Calculated properties

MgRh2TiO6 in R3
functional: PBEsol, at 300 K with vibrations
PBEsol volume at 300 K including vibrational effects: 10.34 Å^3/atom

Na2HfF6 in P-3m1
functional: r²SCAN0, of the electrons alone, at long wavelengths
Δn: 0.004
refractive index: 1.371

C$_{2}$H$_{2}$B$_{3}$N$_{3}$ in R3m
functional: r²SCAN+rVV10
bulk modulus B: 125 GPa

rhombohedral LN in R3c
functional: DFT-HSE06
ε$_{s}$: 34.8
experimental value: static permittivity = 28 (single crystal, along polar axis)

Bi2O3 in Pa-3
functional: r²SCAN, of the electrons alone, at long wavelengths
refractive index: 2.285
Δn: 0.000
experimental value: Bi2O3 (monoclinic, P21/c): refractive index = 2.45 (at 589 nm, only one index listed)

Cu2ZnIn2S5 in Cm
functional: DFT-r2SCAN
lattice thermal conductivity κ$_{L}$ in the c direction at 300 K from the phonon BTE with the r2SCAN functional: 7.86 W/m·K

IrVO$_{4}$ in I4$_{1}$md
functional: r²SCAN+U
V/N: 10.3 Å^3/atom

CsCuScTe3 in Cmcm, (010) surface
functional: r²SCAN+rVV10
surface energy σ: 0.33 J m⁻²